Simulation summary

We ran LAK on La2Ru3Ge5 [Ibam, #72] (r2SCAN structure, axes c < a < b) and found that its ballistic conductance per area (across the (001) plane) is 0.118 ×10¹⁵ S/m², its ballistic conductance per area (across the (100) plane) is 0.0883 ×10¹⁵ S/m², its ballistic conductance per area (across the (010) plane) is 0.0612 ×10¹⁵ S/m², its ballistic conductance per area (across the (110) plane) is 0.0817 ×10¹⁵ S/m², its ballistic conductance per area (across the (101) plane) is 0.116 ×10¹⁵ S/m² and its ballistic conductance per area (across the (011) plane) is 0.110 ×10¹⁵ S/m².
We ran r²SCAN + SOC on φ-AgIn2 [I4/mcm] (remark: not checked against measurements) and found that its ballistic conductance per area (across the (001) plane) is 0.797 ×10¹⁵ S/m², its ballistic conductance per area (across the (100) plane) is 0.791 ×10¹⁵ S/m², its ballistic conductance per area (across the (110) plane) is 0.729 ×10¹⁵ S/m², its ballistic conductance per area (across the (101) plane) is 0.764 ×10¹⁵ S/m², its ballistic conductance per area (across the (111) plane) is 0.780 ×10¹⁵ S/m² and its ballistic conductance per area (mean over all planes) is 0.775 ×10¹⁵ S/m².
When AlB2-type TaB2 [P6/mmm] is calculated with r²SCAN + SOC (remark: not checked against measurements), the ballistic conductance per area (across the (0001) plane) is 1.30 ×10¹⁵ S/m², the ballistic conductance per area (across the (10-10) plane) is 1.24 ×10¹⁵ S/m², the ballistic conductance per area (across the (11-20) plane) is 1.25 ×10¹⁵ S/m², the ballistic conductance per area (across the (10-11) plane) is 1.26 ×10¹⁵ S/m² and the ballistic conductance per area (mean over all planes) is 1.26 ×10¹⁵ S/m².
We ran LAK on RbTe2O6 [Fd-3m] (r2SCAN structure) (remark: its Fermi surface is small, so slight doping could change this greatly) and found that its ballistic conductance per area (across the (001) plane) is 0.0431 ×10¹⁵ S/m², its ballistic conductance per area (across the (110) plane) is 0.0476 ×10¹⁵ S/m² and its ballistic conductance per area (across the (111) plane) is 0.0495 ×10¹⁵ S/m².
We ran DFT (PBEsol) on TaBe12 [I4/mmm, #139] (r2SCAN structure) and found that its ballistic conductance per area (across the (001) plane) is 0.592 ×10¹⁵ S/m², its ballistic conductance per area (across the (100) plane) is 0.407 ×10¹⁵ S/m², its ballistic conductance per area (across the (110) plane) is 0.426 ×10¹⁵ S/m², its ballistic conductance per area (across the (101) plane) is 0.551 ×10¹⁵ S/m² and its ballistic conductance per area (across the (111) plane) is 0.526 ×10¹⁵ S/m².
We ran hybrid DFT (HSE06) on CaNi2Si [P6_3/mmc, #194] (remark: not checked against measurements) and found that its ballistic conductance per area (across the (0001) plane) is 0.352 ×10¹⁵ S/m², its ballistic conductance per area (across the (10-10) plane) is 0.868 ×10¹⁵ S/m², its ballistic conductance per area (across the (11-20) plane) is 0.859 ×10¹⁵ S/m², its ballistic conductance per area (across the (10-11) plane) is 0.829 ×10¹⁵ S/m² and its ballistic conductance per area (mean over all planes) is 0.725 ×10¹⁵ S/m².
We ran DFT (r2SCAN) on α-TiCr2 (remark: not checked against measurements) and found that its ballistic conductance per area (across the (001) plane) is 0.556 ×10¹⁵ S/m², its ballistic conductance per area (across the (110) plane) is 0.568 ×10¹⁵ S/m², its ballistic conductance per area (across the (111) plane) is 0.566 ×10¹⁵ S/m² and its ballistic conductance per area (mean over all planes) is 0.568 ×10¹⁵ S/m².
When Pt2Ga [Pmma, #51] (r2SCAN structure, axes b < c < a) is calculated with DFT (r2SCAN), the ballistic conductance per area (across the (001) plane) is 0.0993 ×10¹⁵ S/m², the ballistic conductance per area (across the (100) plane) is 0.125 ×10¹⁵ S/m², the ballistic conductance per area (across the (010) plane) is 0.156 ×10¹⁵ S/m², the ballistic conductance per area (across the (110) plane) is 0.157 ×10¹⁵ S/m², the ballistic conductance per area (across the (101) plane) is 0.106 ×10¹⁵ S/m² and the ballistic conductance per area (across the (011) plane) is 0.147 ×10¹⁵ S/m².
We ran RPBE on Re2C [P6_3/mmc, #194] (remark: not checked against measurements) and found that its ballistic conductance per area (across the (0001) plane) is 0.897 ×10¹⁵ S/m², its ballistic conductance per area (across the (10-10) plane) is 0.501 ×10¹⁵ S/m², its ballistic conductance per area (across the (11-20) plane) is 0.497 ×10¹⁵ S/m², its ballistic conductance per area (across the (10-11) plane) is 0.561 ×10¹⁵ S/m² and its ballistic conductance per area (mean over all planes) is 0.678 ×10¹⁵ S/m².
When TaNiP [Pnma, #62] (r2SCAN structure, axes b < a < c) is calculated with DFT (r2SCAN), the ballistic conductance per area (across the (111) plane) is 0.176 ×10¹⁵ S/m².
We ran hybrid DFT (HSE06) on LaPdSn [Pnma] (r2SCAN structure, axes b < a < c) and found that its ballistic conductance per area (across the (111) plane) is 0.393 ×10¹⁵ S/m².
When C14 Laves phase Li2Ca (r2SCAN structure) is calculated with DFT (r2SCAN), the ballistic conductance per area (across the (0001) plane) is 0.455 ×10¹⁵ S/m², the ballistic conductance per area (across the (10-10) plane) is 0.581 ×10¹⁵ S/m², the ballistic conductance per area (across the (11-20) plane) is 0.594 ×10¹⁵ S/m² and the ballistic conductance per area (across the (10-11) plane) is 0.569 ×10¹⁵ S/m².
When Ba7Al13 [P-3m1, #164] (r2SCAN structure) is calculated with DFT (r2SCAN), the ballistic conductance per area (across the (0001) plane) is 0.109 ×10¹⁵ S/m², the ballistic conductance per area (across the (10-10) plane) is 0.269 ×10¹⁵ S/m², the ballistic conductance per area (across the (11-20) plane) is 0.265 ×10¹⁵ S/m² and the ballistic conductance per area (across the (10-11) plane) is 0.263 ×10¹⁵ S/m².
When L10 PdCd (r2SCAN structure) is calculated with hybrid DFT (HSE06), the ballistic conductance per area (across the (001) plane) is 0.809 ×10¹⁵ S/m², the ballistic conductance per area (across the (100) plane) is 0.602 ×10¹⁵ S/m², the ballistic conductance per area (across the (110) plane) is 0.511 ×10¹⁵ S/m², the ballistic conductance per area (across the (101) plane) is 0.634 ×10¹⁵ S/m² and the ballistic conductance per area (across the (111) plane) is 0.610 ×10¹⁵ S/m².
We ran DFT (PBEsol) on YMo6Se8 [R-3] (r2SCAN structure) and found that its ballistic conductance per area (across the (0001) plane) is 0.230 ×10¹⁵ S/m², its ballistic conductance per area (across the (10-10) plane) is 0.0969 ×10¹⁵ S/m², its ballistic conductance per area (across the (11-20) plane) is 0.0973 ×10¹⁵ S/m² and its ballistic conductance per area (across the (10-11) plane) is 0.148 ×10¹⁵ S/m².
We ran RPBE on Cu (remark: not checked against measurements) and found that its ballistic conductance per area (across the (001) plane) is 1.05 ×10¹⁵ S/m², its ballistic conductance per area (across the (110) plane) is 1.11 ×10¹⁵ S/m², its ballistic conductance per area (across the (111) plane) is 1.06 ×10¹⁵ S/m² and its ballistic conductance per area (mean over all planes) is 1.08 ×10¹⁵ S/m².